Computed values

With PET-OMat-S (machine-learned potential), we obtain for a neutral Pd vacancy in Ti2IrPdSi4 in Pm (32-atom cell, from the pure elements) a ΔEf of 1.71 eV. With DFT-PBE, we obtain for a sheet of B4P3N a CBM depth below vacuum of 3.75 eV. Calculations on the (110) surface of InBi in F-43m (14.5 Å film) with DFT-PBEsol yield an electron work function of 4.16 eV. With WC, we obtain for InGaAl2O6 in R3, no. 146 a theoretical maximum bandgap in the neighbourhood of the Fermi energy of 3.062 eV and a theoretical energy of the lowest unoccupied state relative to the highest occupied state of 3.062 eV. With DFT-PBE, we obtain for the (100) surface of alpha-cristobalite SiO2 (t_film = 5.1 Å) a theoretical electronic band gap of 5.61 eV. As measured, bulk SiO2 (phase not stated) has a band gap of 9.0 eV (indirect). Calculations on an ultrathin sheet of BiSbSeTe2 in C2/m, no. 12 (N = 2 layers) with PBE+D3(BJ) yield an average nearest-neighbor distance of 2.990 Å, a vertical distance between the top and bottom atoms of 17.08 Å and an average layer spacing d_avg of 9.912 Å. Calculations on the (001) surface of orthorhombic Bi2Se3 in Pnma, no. 62 (t_film = 5.7 Å) with DFT-PBE yield a VBM depth below vacuum of 5.19 eV. With TPSS, we obtain for the (001) surface of TiGeO4 in P2_1/c, no. 14 (t_film = 4.9 Å) (remark: doubtful: it includes the strain energy of another functional's geometry) a surface energy σ of 0.97 J m-2. Calculations on α-AuTi3 with PET-OMAD-S (machine-learned potential) yield an E_form of -0.28 eV atom⁻¹. With DFT (LDA), we obtain for a neutral C interstitial in B20 NiSi in P213 (32-atom cell, Si-rich) (remark: doubtful: it includes the strain energy of another functional's geometry) a ΔEf of 2.96 eV. With PET-OMAD-S (machine-learned potential), we obtain for Ti_Ga[0] in Ti4GaAlC2 in P-6m2, no. 187 (32-atom supercell, referenced to the pure elements) a ΔEf of 1.29 eV. With DFT (LDA), we obtain for KInTe2 in I4/mcm, no. 140 (remark: doubtful: it includes the strain energy of another functional's geometry) an E_form of -0.66 eV atom⁻¹.